Computed values

HSE06 ΔSCF on r2SCAN geometries run on amorphous InGaZnO4 of low density (5.53 g/cm³), O atom (neighbours Ga at 1.85 Å (which has 4 O), Ga at 1.86 Å (4 O), In at 2.21 Å (5 O); 2.96 Å from the defect) at an O vacancy holding one H (charge +1; as H on metal; the missing O was bonded to 2 In and 1 Ga; nearest metals Ga at 2.0 Å, In at 2.1 Å, In at 2.7 Å, Ga at 3.0 Å and Zn at 3.3 Å) (remark: not checked against measurements; a learned potential made the glass; without the cell's charged background, about 0.2 eV higher per unit of positive charge) finished: core-level O 1s binding-energy shift (relative to its element's mean in the defect-free film) = 0.27 eV